Crystal & Symmetry & Theory & Remark & Result \\
\hline
ordered Cd$_{0.2}$Zn$_{0.8}$S$_{0.2}$Te$_{0.8}$ & Imm2 & GGA-PBEsol & - & harmonic mean of the directional hole effective masses 0.193 m_e; arithmetic mean of the Voigt and Reuss shear moduli 23.01 GPa; modulus of elasticity (Hill average) 60.20 GPa; VRH Poisson's ratio 0.308; longitudinal acoustic velocity (polycrystalline average) 3.845 km s⁻¹; transverse elastic wave velocity in the polycrystal 2.025 km s⁻¹ \\
RbPtO6Br & P312 & r2SCAN+D3(BJ)-ATM & doubtful & harmonic mean of the directional hole effective masses 4.851 m_e \\
YClBr$_2$ & C2/m & TASK & - & harmonic mean of the directional hole effective masses 1.819 m_e \\
ordered K$_{0.5}$Na$_{0.5}$LiSe & P4mm & r2SCAN+D3(BJ) & doubtful & harmonic mean of the directional hole effective masses 0.791 m_e \\
Au$_2$ZnGeTe$_2$Se$_2$ & P1 & vdW-DF-C09 & - & harmonic mean of the directional hole effective masses 0.354 m_e \\
Na$_3$HF$_2$ & Immm & HLE16 & doubtful & harmonic mean of the directional hole effective masses 4.195 m_e \\
FrK$_2$TaO$_4$ & I$\bar{4}$2m & MS1 & - & harmonic mean of the directional hole effective masses 3.047 m_e \\
Ca2ScTaO6 & P4/mmm & SOGGA & doubtful & harmonic mean of the directional hole effective masses 0.743 m_e \\
MgHfIrGa & F$\bar{4}$3m & rSCAN & - & harmonic mean of the directional hole effective masses 0.537 m_e \\
CsRb2Au3Sb2 & R-3m & LDA & doubtful & harmonic mean of the directional hole effective masses 0.311 m_e \\
Ba$_2$SrMg$_2$P$_4$ & C2/m & r2SCAN+rVV10 & - & harmonic mean of the directional hole effective masses 0.435 m_e \\
Ba$_5$SrS$_2$Se$_4$ & C2/m & HISS & - & harmonic mean of the directional hole effective masses 0.525 m_e; arithmetic mean of the Voigt and Reuss shear moduli 25.56 GPa; modulus of elasticity (Hill average) 63.91 GPa; maximum zone-centre phonon frequency ω$_{max}$ of the modelled cell 203.6 1/cm; ΔH$_{mix}$ relative to Ba$_3$SSe$_2$ (Immm) and Sr$_3$SSe$_2$ (Immm) 8.993 meV atom⁻¹; VRH Poisson's ratio 0.250 \\
Ga$_2$SiTe & I$\bar{4}$2d & TM & - & harmonic mean of the directional hole effective masses 0.170 m_e \\
LaLu$_3$Se$_4$F$_4$ & Imm2 & r2SCAN+D3(BJ)-ATM & - & harmonic mean of the directional hole effective masses 0.567 m_e \\
half-Heusler NbIrGe & - & AM05+SOC & doubtful & harmonic mean of the directional hole effective masses 1.652 m_e \\
Ba2AuP & R-3m & HSE & doubtful & harmonic mean of the directional hole effective masses 2.454 m_e \\
AgAlGeO$_4$ & I$\bar{4}$ & GGA-PBEsol & doubtful & harmonic mean of the directional hole effective masses 3.361 m_e \\
AuCd$_2$GaTe$_4$ & I$\bar{4}$2m & r²SCAN & - & harmonic mean of the directional hole effective masses 0.115 m_e \\
Cs$_2$RbBr$_3$ & P$\bar{3}$m1 & LDA & - & harmonic mean of the directional hole effective masses 1.429 m_e \\
Li$_2$ZnIn$_2$Se$_4$S & Cm & r²SCAN & - & harmonic mean of the directional hole effective masses 0.478 m_e; arithmetic mean of the Voigt and Reuss shear moduli 18.17 GPa; modulus of elasticity (Hill average) 47.42 GPa; VRH Poisson's ratio 0.305; longitudinal acoustic velocity (polycrystalline average) 3.834 km s⁻¹ \\
BGaAlP$_3$ & P3m1 & SCAN+rVV10 & - & harmonic mean of the directional hole effective masses 0.297 m_e \\
ordered Mg$_{0.5}$Hg$_{0.5}$O & C2/c & r²SCAN & doubtful & harmonic mean of the directional hole effective masses 1.099 m_e \\
RbAsTe$_2$ & R3m & GGA-PBEsol & - & harmonic mean of the directional hole effective masses 0.781 m_e; arithmetic mean of the Voigt and Reuss shear moduli 17.63 GPa; modulus of elasticity (Hill average) 44.69 GPa; elastic stiffness constant C$_{11}$ 53.94 GPa; elastic stiffness constant C$_{12}$ 19.72 GPa \\
ScAgHfS$_4$ & Imma & TASK & - & harmonic mean of the directional hole effective masses 0.454 m_e \\